{"compound": "amorphous SiO₂ surface with an OH density of 4.1 nm⁻²", "system": "etch step (*O)SiF3 + HCl(g) → *OH + SiClF3(g) (HCl breaking the last Si-O back bond; once the site has reacted with 2 HF), at a site where one Si atom starts bonded to F at 1.57, F at 1.57, F at 1.57, O at 1.59 Å, 1.45 nm² cell", "method": "transition-state theory on rev-vdW-DF2//r2SCAN+rVV10", "remark": "r2SCAN+rVV10 missed its lab check on barriers; one patch of a glass that a learned potential made; one site of one small amorphous model; the surface is metastable, as it has a lower form", "log10 of the rate per empty site in s⁻¹ for gas-phase reactant at 1 Torr crossing the barrier at 25 °C": -14.5, "log10 of the rate per empty site in s⁻¹ for gas-phase reactant at 1 Torr crossing the barrier at 250 °C": -7.5, "log10 of the rate per empty site in s⁻¹ for gas-phase reactant at 1 Torr crossing the barrier at 600 °C": -3.6, "log10 k (k in s⁻¹) at 25 °C, starting from the adsorbed state": -13.4, "log10 k (k in s⁻¹) at 250 °C, starting from the adsorbed state": -2.4, "log10 k (k in s⁻¹) at 600 °C, starting from the adsorbed state": 3.4}
{"compound": "clean Si(001)-(2×1) with rebonded SB steps", "system": "reaction Si3H8(g) → SiH(SiH3)2* + H* (dissociative adsorption) at two neighbouring rebonded atoms at a step's foot (bare Si and bare Si), 4.73 nm² cell", "method": "transition-state theory on r2SCAN+rVV10", "remark": "this method missed its lab check on barriers; other bonds change too; the steps were kept buckled, though a level form with spins is lower in some methods", "base-10 logarithm of the per-site rate (s⁻¹, per free site) of barrier crossing from the gas at 1 Torr and 600 °C": 4.5, "base-10 logarithm of the per-site rate (s⁻¹, per free site) of barrier crossing from the gas at 1 Torr and 800 °C": 3.9, "base-10 logarithm of the per-site rate (s⁻¹, per free site) of barrier crossing from the gas at 1 Torr and 1000 °C": 3.5, "log10 k (s⁻¹) for barrier crossing from the adsorbed state, 400 °C": 11.7, "log10 k (s⁻¹) for barrier crossing from the adsorbed state, 600 °C": 12.0, "log10 k (s⁻¹) for barrier crossing from the adsorbed state, 800 °C": 12.1}